Calculated properties

fluorinated (-111) surface of monoclinic HfO<sub>2</sub> with 18.3 F atoms per nm², C atom (bonded to 3 H and Al; one of 2 alike) of intact adsorbed AlMe2Cl, adsorbate coverage of 0.76 per nm² by r2SCAN+rVV10 (remark: the surface is metastable, as it has a lower form; a bond of the surface opens) => length of the C–H bond 1.09 Å, length of the C–Al bond 1.93 Å, height above the topmost non-hydrogen atom of the adsorbate-free surface 2.1 Å